Computed values

1. LiBiCl4 (space group P2/c, no. 13): r²SCAN+rVV10 V/N 24.7 Å^3/atom
2. NIO5 (space group Cm): r²SCAN+rVV10 enthalpy of formation -0.15 eV/atom
3. SrCa2C3S (space group P2_1/m, no. 11), no spin: r2SCAN meta-GGA density 3.04 g/cc
4. Rb2KO(NO2) (space group I4cm, no. 108): r2SCAN meta-GGA magnetic moment per atom 0.00 μB per atom
5. HgAlS2 (space group P-1, no. 2): r²SCAN+rVV10 V/N 22.9 Å^3/atom
6. Y2PtAg (space group Fm-3m, no. 225): DFT (PBEsol) enthalpy of formation -0.77 eV/atom
7. TiTaTe4 (space group P2/m, no. 10): r²SCAN+rVV10, from the Fermi surface average plasma frequency 3.47 eV
8. antiperovskite Sr3SbN (space group Pm-3m, no. 221): r²SCAN+rVV10 DOS effective mass of electrons m_de 0.50 m_e, effective electron mass m_n* in the direction of lowest mass 0.29 m_e, electron effective mass in the heaviest direction 0.29 m_e, splitting between the lowest and next conduction bands at the conduction band minimum 0.00 eV, m*_DOS,h 0.83 m_e, m_h* along the lightest direction 0.45 m_e
9. AgVTeO5 (space group P2_1/c, no. 14): r2SCAN meta-GGA enthalpy of formation -1.56 eV/atom
10. La4OsI4 (space group C2/c): r2SCAN meta-GGA magnetic moment per atom 0.00 μB per atom
11. HfTi2 (space group P6/mmm, no. 191): DFT (PBEsol) magnetic moment per atom 0.00 μB per atom
12. TiO(SeO4) (space group C2/c): HSE06 hybrid DFT computed E_g (direct) 4.41 eV
13. Y4MgAg3 (space group Im-3m, no. 229): anisotropic Eliashberg theory in PBEsol superconducting transition temperature from anisotropic Eliashberg theory 0.3 K
14. MoReB (space group Fmmm, no. 69): r2SCAN meta-GGA bandwidth of hyperbolic dispersion 0.00 eV, C* 2, CIE L* 80, color coordinate a* -2, b* -1, smallest principal plasma frequency ħω_p 5.25 eV
15. LiHfCoSn (space group F-43m, no. 216): r²SCAN+rVV10 hole effective mass in the heaviest direction 1.25 m_e, separation ΔE between the top valence band and the next lower band at the hole band edge 0.00 eV, smallest vertical gap to the next band up among states near the conduction band edge 1.09 eV, minimum splitting between the top two valence bands near the VBM 0.00 eV, conduction-band complexity factor 6.4
16. LiTiO2 (space group I4_1/amd, no. 141): r2SCAN meta-GGA maximum local magnetic moment 0.29 Bohr magnetons, magnetization 0.00 T, absolute spin polarisation at the Fermi level 0.0 %, energy advantage of parallel spin alignment over the best alternative arrangement -5 meV per magnetic atom